Computed values

We ran HSE06 + transition-state theory with a kT/h prefactor on near-interfacial V_O in Si₀.₇₅Ge₀.₂₅(001)/SiO₂/HfO₂ (Si₀.₇₅Ge₀.₂₅ pseudomorphic to Si) (0.3 Å into the Si0.75Ge0.25 from interface 1, the upper (001) face of Si0.75Ge0.25 against SiO2, total charge +1, reaction: Si-H-Si → Si-Si + H on a nearby anion) (remark: one path at one site in one model; the products have a lower arrangement; not checked against measurements) and found that its common logarithm of the zero-point-corrected back-reaction rate in s⁻¹ at 125 °C is -3.2 and its common logarithm of the zero-point-corrected back-reaction rate in s⁻¹ at 400 °C is 3.6. We ran r²SCAN + transition-state theory with a kT/h prefactor on oxygen vacancy near the a-SiO₂/a-InGaZnO₄ interface (model 2) (1.8 Å into the amorphous SiO2 from interface 1, total charge 0, reaction: Si-Si + HF → Si-F + H-Si) (remark: one path at one site in one model; may include a change elsewhere in the stack; not checked against measurements) and found that its common logarithm of the zero-point-corrected back-reaction rate in s⁻¹ at 125 °C is -35.1 and its common logarithm of the zero-point-corrected back-reaction rate in s⁻¹ at 400 °C is -15.2. When an O vacancy near the interface of monoclinic HfO2(001) on amorphous SiO2 (2.2 Å into the amorphous SiO2 from interface 1, total charge 0, reaction: among the atoms of Si-Si + a free H atom, a step that breaks Si-Si and Si-O and forms Si-H) is calculated with HSE06 + transition-state theory with a kT/h prefactor (remark: one path at one site in one model; a more direct path may be much lower; not checked against measurements), the common logarithm of the zero-point-corrected back-reaction rate in s⁻¹ at 125 °C is -0.9 and the common logarithm of the zero-point-corrected back-reaction rate in s⁻¹ at 400 °C is 5.0. We ran r²SCAN + transition-state theory with a kT/h prefactor on an O vacancy near the interface of amorphous Al2O3 on ZnO(11-20) (0.5 Å into the amorphous Al2O3 from interface 1, total charge +2, reaction: H in the O vacancy + H on a nearby anion → the vacancy + H2) (remark: one path at one site in one model; the products have a lower arrangement; not checked against measurements) and found that its common logarithm of the zero-point-corrected back-reaction rate in s⁻¹ at 125 °C is 9.9 and its common logarithm of the zero-point-corrected back-reaction rate in s⁻¹ at 400 °C is 11.4. We ran HSE06 + transition-state theory with a kT/h prefactor on non-defect Hf-O bond near the interface of a-InGa₃Zn₂O₈ covered by a-HfO₂ (3.0 Å into the amorphous HfO2 from interface 1, total charge 0, reaction: Hf-O + H2 → Hf-H + H-O) (remark: one path at one site in one model; the products have a lower arrangement; not checked against measurements) and found that its common logarithm of the zero-point-corrected back-reaction rate in s⁻¹ at 125 °C is 10.4 and its common logarithm of the zero-point-corrected back-reaction rate in s⁻¹ at 400 °C is 11.7. We ran r²SCAN+rVV10 + transition-state theory with a kT/h prefactor on a near-interface N dangling bond back-bonded to two Si and one Ga for Si₃N₄ on polar GaN faces (1.1 Å into the amorphous Si3N4 from interface 1, the Ga face, (0001), of GaN against Si3N4, total charge 0, reaction: N• + H2 → N-H + H) (remark: one path at one site in one model; the released atom ends up bonded, not free; the products have a lower arrangement; not checked against measurements) and found that its common logarithm of the zero-point-corrected back-reaction rate in s⁻¹ at 125 °C is -0.9 and its common logarithm of the zero-point-corrected back-reaction rate in s⁻¹ at 400 °C is 5.0. We ran HSE06 + transition-state theory with a kT/h prefactor on an O vacancy near the interface of amorphous Al2O3 on amorphous InGaZn4O7 (1.4 Å into the amorphous InGaZn4O7 from interface 2, total charge 0, reaction: the O vacancy + H2 → 2 H on its cations) (remark: one path at one site in one model; not checked against measurements) and found that its common logarithm of the zero-point-corrected back-reaction rate in s⁻¹ at 125 °C is -2.9 and its common logarithm of the zero-point-corrected back-reaction rate in s⁻¹ at 400 °C is 3.8. We ran r²SCAN + transition-state theory with a kT/h prefactor on nitrogen vacancy near the Al₂O₃/Al₀.₂₅Ga₀.₇₅N(0001) interface (6.1 Å into the Al0.25Ga0.75N from interface 2, the N face, (000-1), of Al0.25Ga0.75N against Al2O3, total charge +2, reaction: H in the N vacancy → the vacancy + H on a nearby anion) (remark: one path at one site in one model; the products have a lower arrangement; not checked against measurements) and found that its common logarithm of the zero-point-corrected back-reaction rate in s⁻¹ at 125 °C is 5.7 and its common logarithm of the zero-point-corrected back-reaction rate in s⁻¹ at 400 °C is 8.9.